DFT results

tetragonal TaVS₅ (I4mm)
functional: SevenNet-l3i5 (machine-learned potential)
volume: 31.9 Å³ per atom